Computed values

The (100) face of YZr₅N₄ (No. 12) was studied in r2SCAN, where its fluorine adsorption energy calculated with the r²SCAN functional equals -2.497 eV.

Within r2SCAN, the (101) face of Ti₄Nb₃Al₉ (No. 123) is found to have a fluorine adsorption energy calculated with the r²SCAN functional of -2.189 eV.

The (10-10) face of Zr₅Ga₄ (No. 193) was studied in r2SCAN, where its fluorine adsorption energy calculated with the r²SCAN functional equals -2.803 eV.

Within r2SCAN, the (210) surface of TiPtSi (Pnma) is found to have a fluorine adsorption energy calculated with the r²SCAN functional of -1.745 eV.

Within r2SCAN, the (110) face of Heusler Co₂ZrSn is found to have a fluorine adsorption energy calculated with the r²SCAN functional of -1.823 eV.

Within r2SCAN, the (001) face of Ti₃TcZn₂ (No. 123) is found to have a fluorine adsorption energy calculated with the r²SCAN functional of -2.332 eV.

The (103) face of RuRh₂ (No. 139) was studied in r2SCAN, where its fluorine adsorption energy calculated with the r²SCAN functional equals -0.316 eV.

The (102) face of Co₂MnAl (No. 123) (slab: large) was studied in r2SCAN, where its fluorine adsorption energy calculated with the r²SCAN functional equals -1.463 eV.

Within r2SCAN, the (001) face of ThPSe (No. 129) is found to have a fluorine adsorption energy calculated with the r²SCAN functional of -1.13 eV.

Within r2SCAN, the (217) face of Fe₃Co₄ (No. 139) (slab: large) is found to have a fluorine adsorption energy calculated with the r²SCAN functional of -1.469 eV.

Within r2SCAN, the (0001) surface of Hf4N3 (R3m) (slab: large) is found to have a fluorine adsorption energy calculated with the r²SCAN functional of -2.899 eV.

Within r2SCAN, the (001) surface of Mn3Co3Ga2 (Pmmm) is found to have a fluorine adsorption energy calculated with the r²SCAN functional of -1.618 eV.

The (001) surface of Ti3Tc2Cd (P4/mmm) was studied in r2SCAN, where its fluorine adsorption energy calculated with the r²SCAN functional equals -2.327 eV.

Within r2SCAN, the (100) surface of Hf2ZrN (Cmmm) is found to have a fluorine adsorption energy calculated with the r²SCAN functional of -3.075 eV.

The (001) face of ScZr₂Si₂ (No. 127) (slab: large) was studied in r2SCAN, where its fluorine adsorption energy calculated with the r²SCAN functional equals -2.942 eV.

The (001) face of Ti₉O₂N₄ (No. 12) (slab: large) was studied in r2SCAN, where its fluorine adsorption energy calculated with the r²SCAN functional equals -3.023 eV.

The (001) surface of HfZrSb (I4/mmm) (slab: large) was studied in r2SCAN, where its fluorine adsorption energy calculated with the r²SCAN functional equals -2.107 eV.

The (107) face of Fe₃Pd₄ (No. 139) (slab: large) was studied in r2SCAN, where its fluorine adsorption energy calculated with the r²SCAN functional equals -1.024 eV.

The (10-1) face of Fe₂VSe₃ (No. 11) was studied in r2SCAN, where its fluorine adsorption energy calculated with the r²SCAN functional equals 0.617 eV.

Within r2SCAN, the (130) surface of Hf2ZrIrN (Cmcm) is found to have a fluorine adsorption energy calculated with the r²SCAN functional of -2.913 eV.

Within r2SCAN, the (112) surface of MoB (I41/amd) is found to have a fluorine adsorption energy calculated with the r²SCAN functional of -0.717 eV.

The (2-1-11) face of Ti₆ON₂ (No. 162) was studied in r2SCAN, where its fluorine adsorption energy calculated with the r²SCAN functional equals -3.188 eV.

Within r2SCAN, the (110) surface of WSi (P4/nmm) (slab: large) is found to have a fluorine adsorption energy calculated with the r²SCAN functional of -1.04 eV.

Within r2SCAN, Nb₆IrGa (No. 200) (remark: −2.68 eV and −2.49 eV on other faces) is found to have a fluorine adsorption energy calculated with the r²SCAN functional of -2.421 eV.